{"formula": "orthorhombic Ga3NP2", "sg": "Imm2, no. 44", "case": "(010) surface plane, 5.5 Å film", "xc": "r²SCAN+rVV10", "surface formation energy [J/m²]": 1.21}
{"formula": "monoclinic SrZn2AlGe", "sg": "C2, no. 5", "xc": "DFT (PBEsol)", "density of states N(E) averaged over approximately E_F ± 0.4 eV [states/eV per atom]": 0.229}
{"formula": "hexagonal Co5Ge3", "sg": "P63/mcm, no. 193", "xc": "r²SCAN+rVV10", "remark": "doubtful: it includes the strain energy of another functional's geometry", "formation enthalpy [eV atom⁻¹]": 0.01}
{"formula": "orthorhombic PdCu5Zn6", "sg": "Cmmm, no. 65", "xc": "SG4", "density of states N(E) averaged over approximately E_F ± 0.4 eV [states/eV per atom]": 0.279}
{"formula": "hexagonal V2ZnN", "sg": "P63/mmc, no. 194", "case": "(10-10) surface plane, 7.4 Å film", "xc": "hybrid DFT (HSE06)", "computed bandgap [eV]": 0.00}
{"formula": "Y2ScGa9", "sg": "P4/mmm", "xc": "hybrid DFT (HSE06)", "density of states N(E) averaged over approximately E_F ± 0.4 eV [states/eV per atom]": 0.322}
{"formula": "orthorhombic ordered Hf0.75Zr0.25O2", "sg": "Pmm2, no. 25", "case": "neutral Zr self-interstitial, 24-atom cell, from the pure elements", "xc": "DFT (LDA)", "remark": "doubtful: it includes the strain energy of another functional's geometry", "E_form [eV]": 2.44}
{"formula": "Sc6WSb2", "sg": "P-62m", "case": "(10-10) surface, 19.6 Å film", "xc": "DFT (PBEsol)", "surface formation energy [J/m²]": 1.12}
{"formula": "monoclinic Sr3Ga2P4", "sg": "C2/c, no. 15", "case": "In-for-Ga substitution, 1 in 8", "xc": "DFT (r2SCAN)", "substitution energy [eV]": 0.30}
{"formula": "Cu3Au-type VIr3", "case": "As-for-Ir substitution, 16.7% As", "xc": "hybrid DFT (HSE06)", "density of states N(E) averaged over approximately E_F ± 0.4 eV [states/eV per atom]": 0.256, "spin polarisation near the Fermi level [%]": 7.57, "total spin moment per cell [Bohr magnetons]": 2.234, "largest single-site spin moment (m_max) [Bohr magnetons]": 1.281}
{"formula": "cubic LaOH", "sg": "F-43m, no. 216", "case": "(110) surface plane, 7.9 Å film", "xc": "DFT (LDA)", "IP [eV]": 4.66}
{"formula": "rhombohedral Sc2IrPt3", "sg": "R-3m, no. 166", "xc": "LDA (VWN)", "density of states N(E) averaged over approximately E_F ± 0.4 eV [states/eV per atom]": 0.892}
{"formula": "Fe2PtNi4", "sg": "Cm", "case": "(010) surface, 6.4 Å film", "xc": "DFT (r2SCAN)", "total magnetic moment per atom [μB per atom]": 1.39}
{"formula": "La2Ni2SbP", "sg": "P-6m2", "case": "neutral Sb-on-P antisite, 24-atom cell, from the pure elements", "xc": "DFT (r2SCAN)", "E_form [eV]": 0.81}
{"formula": "Co", "sg": "P6/mmm", "case": "(0001) surface, 11.2 Å film", "xc": "DFT (r2SCAN)", "WF [eV]": 4.90, "expt.": "Co (P63/mmc): work function = 5.2 eV (single crystal, (0001) face, angle-resolved photoemission)"}
{"formula": "monoclinic CaZn3F8", "sg": "Cm, no. 8", "case": "neutral F self-interstitial, 36-atom cell, from the pure elements", "xc": "DFT (r2SCAN)", "E_form [eV]": 0.38}